Within r2SCAN+rVV10, Cd-doped, O-deficient tetragonal HfO2 (P42/nmc) with Cd on 3.12% of cation sites and compensating vacancies on 1.56% of O sites (stress-free, Hf31CdO63 SQS supercell, one configuration) is found to have an ECN(Cd) of 6.1, a mean bond length at Cd sites of 2.297 Å, an ECN(Hf) of 6.5, a mean bond length at Hf sites of 2.133 Å, an ECN(O) of 3.3 and a mean bond length at O sites of 2.135 Å.